Y4SiTe2Se (space group P2/m, #10) was studied in r2SCAN+rVV10, where its unscreened Drude plasma energy equals 3.59 eV, its smallest principal Drude plasma energy ħω_p equals 2.88 eV, its lowest-energy plasmon equals 16.12 eV, its opaque-surface solar absorptance α_sol equals 61 %, its T_vis of a 10 nm film equals 49 % and its energy width ΔE of the hyperbolic window equals 0.22 eV.

CaWB3 (space group P2_1/m, #11) was studied in r2SCAN, where its partial DOS of Ca 3d states at E_F per eV and Ca atom equals 0.27, its partial DOS of W 5d states at E_F per eV and W atom equals 0.55 and its partial DOS of B 2p states at E_F per eV and B atom equals 0.088.

Sr2Pd4GeSb3 (space group P-4m2, #115) was studied in r2SCAN, where its plasma frequency equals 4.48 eV, its Fermi-surface rms average of v_F equals 5.83 ×10⁵ m/s, its λ × ρ_0 equals 15.1 ×10⁻¹⁶ Ω m², its minimum plasma frequency equals 3.24 eV, its largest principal value of ω_p equals 4.98 eV and its resistivity–mean free path product along the best axis equals 12.5 ×10⁻¹⁶ Ω m².

MoRhIr6 (space group P-6m2, #187) was studied in r2SCAN, where its Re(ε) at 633 nm equals -2.9 and its imaginary part of the dielectric constant at a wavelength of 633 nm equals 37.

Within r2SCAN, La2TiPt3Si4 (space group P-4m2, #115) is found to have an interband ε_2 at 0.5 eV of 31, an interband ε_2 at 0.75 eV of 31, an interband ε_2 at 1 eV of 30, an interband ε_2 at 1.25 eV of 22, an interband ε_2 at 1.5 eV of 27 and an interband ε_2 at 2 eV of 17.

Within r2SCAN+SOC, C13H16N4O7 (space group P-1, #2) is found to have a magnitude of the valence-band spin splitting of 0.00 meV, a valence-band spin-splitting coefficient α of 0.00 eV Å, a magnitude of the conduction-band spin splitting of 0.00 meV and a k-linear conduction-band spin-splitting coefficient of 0.00 eV Å.

Within r2SCAN, CaMg3In9 (space group C2/m) is found to have a R at λ = 450 nm of 83 %, a R at λ = 550 nm of 82 %, a R at λ = 633 nm of 80 % and a R at λ = 650 nm of 80 %.

Cs2AuHCl6 (space group I4/mmm) was studied in r2SCAN+rVV10, where its cesium 5p occupation number per atom equals 6.0, its DOS-weighted average of E − E_VBM over occupied Cs 5p states equals -6.10 eV, its gold 5d occupation number per atom equals 9.0, its DOS-weighted average of E − E_VBM over occupied Au 5d states equals -3.62 eV, its hydrogen 1s occupation number per atom equals 0.5 and its DOS-weighted average of E − E_VBM over occupied H 1s states equals -4.59 eV.

Within r2SCAN, LiCuMgF6 (space group P4_2nm, #102) is found to have a ΔE_f of -2.75 eV per atom.

The Mössbauer signal from 121Sb nuclei in TlWSbO6 (space group Ima2, #46) was studied in r2SCAN, where its δ(Sb) relative to InSb equals 8.83 mm/s, its quadrupole coupling eQV_zz at the Sb site equals 1.93 mm/s, its main component V_zz of the EFG tensor at Sb equals -4.41 ×10²¹ V/m² and its asymmetry parameter of the electric field gradient at Sb equals 0.42.

NiAu3As8 (space group R-3, #148) was studied in r2SCAN, where its main component V_zz of the EFG tensor at Ni equals -1.43 ×10²¹ V/m², its asymmetry parameter of the electric field gradient at Ni equals 0.00, its Ni NQCC (absolute value) equals 5.59 MHz and its highest NQR transition frequency for Ni equals 2.80 MHz.

Within r2SCAN, Y2NbC2 (space group C2/c) is found to have an interband ε_2 at 3 eV of 9.5 and an interband ε_2 at 5 eV of 7.9.

Ca2PdGa6 (space group C2/m, #12) was studied in r2SCAN, where its ρλ along the worst axis equals 17.2 ×10⁻¹⁶ Ω m².

Sr2Pt4Al5 (space group Fmmm, #69) was studied in r2SCAN, where its elastic modulus c44 equals 40.7 GPa, its elastic modulus c55 equals 42.5 GPa and its elastic modulus c66 equals 19.2 GPa.

Within r2SCAN shifted to the HSE06 gap, UP2O8Cl (space group C2/m, #12) is found to have a principal index of refraction at λ = 589 nm with vibration direction 11° from c of 1.71, a RI at 589 nm (along b) of 1.75 and a refractive index at 589 nm for light polarized at 28° to a of 2.00.

LaIr2Sn2 (space group P4/nmm, #129) was studied in r2SCAN, where its partial DOS of La 5d states at E_F per eV and La atom equals 0.68, its partial DOS of La 4f states at E_F per eV and La atom equals 0.080, its partial DOS of Ir 5d states at E_F per eV and Ir atom equals 0.45, its partial DOS of Sn 5s states at E_F per eV and Sn atom equals 0.039 and its partial DOS of Sn 5p states at E_F per eV and Sn atom equals 0.36.

BaVO3 (space group Cm) was studied in r2SCAN+U, where its effective electron mass at 4° to the ab-plane normal equals 0.63 mₑ, its electron effective mass along [010] equals 3.4 mₑ and its conduction-band effective mass at 4° from the a axis equals 4.3 mₑ.

Pt4Cu3Sn (space group I4/mmm, #139) was studied in r2SCAN, where its density of states at the Fermi level with spin-orbit coupling equals 0.36 per eV per atom.

Within HSE06, Cs2OsO3 (space group P6_3/mmc, #194) is found to have a calculated smallest direct gap of 3.20 eV.

Pd9PtZn2 (space group P4/mmm, #123) was studied in r2SCAN, where its Re(ε) at 633 nm equals -15 and its imaginary part of the dielectric constant at a wavelength of 633 nm equals 18.

SrMgAuGa2 (space group Imm2) was studied in r2SCAN, where its calculated E_g^SOC equals 0.00 eV.

Within r2SCAN shifted to the HSE06 gap, La2Th2O7 (space group P-4m2, #115) is found to have a direct absorption edge (α = 1 μm⁻¹) of 4.51 eV, a calculated excess of the optical onset over the energy gap of 0.29 eV, a direct absorption edge (α = 10 μm⁻¹) of 5.77 eV, an α at 589 nm (direct transitions only) of 0.00 per μm and an ideal solar conversion efficiency of a 0.5 micron thick PV cell without phonon-assisted absorption of 0.0 %.

Within r2SCAN, Hf2CuGe (space group P2_1/m, #11) is found to have a ρλ along the worst axis of 22.0 ×10⁻¹⁶ Ω m².

Ba2PdH4 (space group Pnma, #62) was studied in r2SCAN, where its energy offset between the first and second valence bands equals 0.00 eV.

Within r2SCAN, Ti4Ir2Cu3 (space group P-3m1, #164) is found to have a magnetic moment per atom of 0.00 μB/atom.

FeRhGa2 (space group P4/mmm, #123) was studied in r2SCAN, where its Re(ε) at 633 nm equals 1.7 and its imaginary part of the dielectric constant at a wavelength of 633 nm equals 22.

antiperovskite Co3GaN was studied in r2SCAN, where its wavelength at the reflectance minimum equals 420 nm and its R_min at the reflectivity dip equals 38 %.

Within r2SCAN, HfPd5 (space group C2/m, #12) is found to have a mean Hf Bader volume of 12.3 Å³ and a mean Pd Bader volume of 16.2 Å³.

Within r2SCAN+U, LaNiO3 (space group Pnma, #62) is found to have a lanthanum 5d occupation number per atom of 1.1, a mean energy of the filled lanthanum 5d states measured from the Fermi level of -3.21 eV, a lanthanum 4f occupation number per atom of 0.2, a mean energy of the filled lanthanum 4f states measured from the Fermi level of -2.32 eV, a nickel 3d occupation number per atom of 8.0 and a mean energy of the filled nickel 3d states measured from the Fermi level of -3.81 eV.

Zr4Ni2H9 (space group P-1) was studied in r2SCAN, where its plasma frequency equals 2.09 eV, its Fermi-surface rms average of v_F equals 2.22 ×10⁵ m/s, its λ × ρ_0 equals 27.0 ×10⁻¹⁶ Ω m², its minimum plasma frequency equals 1.91 eV, its largest principal value of ω_p equals 2.29 eV and its resistivity–mean free path product along the best axis equals 24.4 ×10⁻¹⁶ Ω m².

Within r2SCAN, Ba2YAlO5 (space group P21/c) is found to have a bulk elastic modulus of 85 GPa.

Tl3YSc2Se6 (space group C2/m, #12) was studied in r2SCAN+rVV10, where its out-of-plane hole effective mass (⊥ ab) equals 0.14 mₑ, its effective mass of holes in the a direction equals 0.49 mₑ and its m_h* along b equals 0.49 mₑ.